r2SCAN+U predicts that rhombohedral Ba3Mn2O8 (R-3m) has a magnetic moment of 0.0 μB per atom.
r2SCAN gives Ba2Cr3As2O2 (I4/mmm) a magnetic moment of 0.0 μB per atom.